First-principles data

Calculations on Ru5 cluster on freestanding monolayer MoS2 with one in 16 top S atoms missing (best structure from the search, no reaction with the substrate) with rev-vdW-DF2 (remark: the same calculation in r2SCAN+rVV10 missed its lab check; each separated part has a vacancy of its own) yield a binding energy per atom relative to isolated adatoms (positive = bound) of 0.02 eV and an E_frag (3 + 2 atoms, fragments adsorbed) of 1.07 eV.
Calculations on a 5-atom Ir cluster on the bare MgO(100) surface (best structure from the search, no reaction with the substrate) with rev-vdW-DF2 (remark: the same calculation in r2SCAN+rVV10 missed its lab check; a larger cell may hold a lower, longer shape) yield a binding energy per atom relative to isolated adatoms (positive = bound) of 2.59 eV, a dissociation energy for loss of one atom as an isolated adatom of 3.26 eV, an E_f/atom, referenced to the bulk metal of 2.93 eV, an E_b = (E_slab + n E_atom − E_cluster/slab)/n of 4.78 eV and an E_frag (3 + 2 atoms, fragments adsorbed) of 4.41 eV.
With GGA-PBEsol, we obtain for Pt_4 on monolayer h-BN (best structure from the search, no reaction with the substrate) (remark: the same calculation in r2SCAN+rVV10 missed its lab check; a much lower form may have been missed) a binding energy per atom relative to isolated adatoms (positive = bound) of 1.69 eV, a dissociation energy for loss of one atom as an isolated adatom of 2.59 eV, an E_f/atom, referenced to the bulk metal of 2.62 eV and an E_frag (2 + 2 atoms, fragments adsorbed) of 4.22 eV.
Calculations on a 2-atom Mo cluster on Mo(110), with half a layer of O in threefold hollows (2×1) (most stable isomer identified, with any surface reaction) with RPBE (remark: the same calculation in r2SCAN+rVV10 missed its lab check; it reacts with the surface, and a lower structure may well be missing) yield a binding energy per atom relative to isolated adatoms (positive = bound) of 1.00 eV, an E_f/atom, referenced to the bulk metal of 1.02 eV and an E_b = (E_slab + n E_atom − E_cluster/slab)/n of 4.63 eV.
Calculations on a 4-atom Ta cluster on graphene (lowest form found, unreacted with the surface) with r2SCAN+rVV10 (remark: this method missed its lab check) yield a binding energy per atom relative to isolated adatoms (positive = bound) of 2.97 eV, a dissociation energy for loss of one atom as an isolated adatom of 4.37 eV, an E_f/atom, referenced to the bulk metal of 3.58 eV, an E_b = (E_slab + n E_atom − E_cluster/slab)/n of 4.73 eV and an E_frag (2 + 2 atoms, fragments adsorbed) of 6.03 eV.
Calculations on Ti_6/α-cristobalite SiO2(101), F coverage 4.9 per nm² (best structure from the search, no reaction with the substrate) with HSE06+D3(BJ)//r2SCAN+rVV10 (remark: the same calculation in r2SCAN+rVV10 missed its lab check; an atom lies within the surface; rests on an intact structure that is metastable against reacting with the surface; the program warned about an electronic state) yield a binding energy per atom relative to isolated adatoms (positive = bound) of 2.22 eV, an E_b = (E_slab + n E_atom − E_cluster/slab)/n of 2.59 eV and an E_frag (4 + 2 atoms, fragments adsorbed) of 3.37 eV.
With r2SCAN+rVV10, we obtain for a 3-atom Ni cluster on the bare GaAs(110) surface (most stable isomer identified, with any surface reaction) (remark: this method missed its lab check; an atom lies within the surface; it reacts with the surface, and a lower structure may well be missing) a binding energy per atom relative to isolated adatoms (positive = bound) of 0.23 eV, an E_f/atom, referenced to the bulk metal of 0.90 eV and an E_b = (E_slab + n E_atom − E_cluster/slab)/n of 3.95 eV.
Calculations on a 2-atom Ta cluster on the bare α-Al2O3(0001) surface (best structure from the search, no reaction with the substrate) with GGA-PBEsol (remark: the same calculation in r2SCAN+rVV10 missed its lab check) yield a binding energy per atom relative to isolated adatoms (positive = bound) of 1.11 eV, a dissociation energy for loss of one atom as an isolated adatom of 2.21 eV, an E_f/atom, referenced to the bulk metal of 3.76 eV and an E_b = (E_slab + n E_atom − E_cluster/slab)/n of 5.17 eV.
Calculations on Ti_2/H:Si(100)-(2×1), each dimer atom singly H-capped (most stable isomer identified, with any surface reaction) with GGA-PBEsol (remark: the same calculation in r2SCAN+rVV10 missed its lab check; an atom lies within the surface; includes the cost of raising sunken adatoms to the surface; it reacts with the surface, and a lower structure may well be missing) yield a binding energy per atom relative to isolated adatoms (positive = bound) of 0.58 eV.
With RPBE, we obtain for W_5 cluster on the clean distorted cubic TaN(100) surface (best structure from the search, no reaction with the substrate) (remark: the same calculation in r2SCAN+rVV10 missed its lab check; rests on an intact structure that is metastable against reacting with the surface; a soft, vacancy-free slab, unlike the real crystal) a binding energy per atom relative to isolated adatoms (positive = bound) of 1.88 eV, a dissociation energy for loss of one atom as an isolated adatom of 2.65 eV, an E_f/atom, referenced to the bulk metal of 2.05 eV, an E_b = (E_slab + n E_atom − E_cluster/slab)/n of 5.61 eV and an E_frag (3 + 2 atoms, fragments adsorbed) of 3.77 eV.
With r2SCAN+rVV10, we obtain for 6-atom Ta cluster on the Al(111) surface (best structure from the search, no reaction with the substrate) (remark: this method missed its lab check; a larger cell may hold a lower, longer shape; rests on an intact structure that is metastable against reacting with the surface) a binding energy per atom relative to isolated adatoms (positive = bound) of 2.07 eV, a dissociation energy for loss of one atom as an isolated adatom of 2.49 eV, an E_f/atom, referenced to the bulk metal of 1.94 eV, an E_b = (E_slab + n E_atom − E_cluster/slab)/n of 6.37 eV and an E_frag (3 + 3 atoms, fragments adsorbed) of 1.49 eV.
With r2SCAN+rVV10, we obtain for a 5-atom Cu cluster on the bare RuAl(110) surface (best structure from the search, no reaction with the substrate) (remark: this method missed its lab check; the program warned about an electronic state; the slab's magnetism may be an artefact) a binding energy per atom relative to isolated adatoms (positive = bound) of 0.37 eV, a dissociation energy for loss of one atom as an isolated adatom of 0.56 eV, an E_f/atom, referenced to the bulk metal of 0.29 eV, an E_b = (E_slab + n E_atom − E_cluster/slab)/n of 3.84 eV and an E_frag (3 + 2 atoms, fragments adsorbed) of 0.83 eV.
With GGA-PBEsol, we obtain for an adsorbed gold cluster of 4 atoms on clean monoclinic HfO2(-111) (best structure from the search, no reaction with the substrate) (remark: the same calculation in r2SCAN+rVV10 missed its lab check; the flat form isn't level) a binding energy per atom relative to isolated adatoms (positive = bound) of 1.32 eV, a dissociation energy for loss of one atom as an isolated adatom of 2.18 eV, an E_f/atom, referenced to the bulk metal of 1.16 eV, an E_b = (E_slab + n E_atom − E_cluster/slab)/n of 2.57 eV and an E_frag (2 + 2 atoms, fragments adsorbed) of 0.66 eV.
Calculations on a 6-atom cobalt nucleus on the surface of monolayer MoSe2 (best structure from the search, no reaction with the substrate) with r2SCAN+rVV10 (remark: this method missed its lab check) yield a binding energy per atom relative to isolated adatoms (positive = bound) of 0.86 eV and an E_b = (E_slab + n E_atom − E_cluster/slab)/n of 2.86 eV.
Calculations on a 2-atom Mo cluster on TiN(111), with a full layer of O in the places of the next N, and H on one O in three (best structure from the search, no reaction with the substrate) with RPBE (remark: the same calculation in r2SCAN+rVV10 missed its lab check; rests on an intact structure that is metastable against reacting with the surface; an idealized termination) yield a binding energy per atom relative to isolated adatoms (positive = bound) of 1.05 eV and a dissociation energy for loss of one atom as an isolated adatom of 2.10 eV.
With rev-vdW-DF2, we obtain for a 6-atom rhodium nucleus on the surface of monolayer WS2 (best structure from the search, no reaction with the substrate) (remark: the same calculation in r2SCAN+rVV10 missed its lab check) a binding energy per atom relative to isolated adatoms (positive = bound) of 1.06 eV, a dissociation energy for loss of one atom as an isolated adatom of 1.69 eV, an E_f/atom, referenced to the bulk metal of 2.06 eV, an E_b = (E_slab + n E_atom − E_cluster/slab)/n of 4.05 eV, an E_frag (4 + 2 atoms, fragments adsorbed) of 2.47 eV and an E_frag (3 + 3 atoms, fragments adsorbed) of 3.00 eV.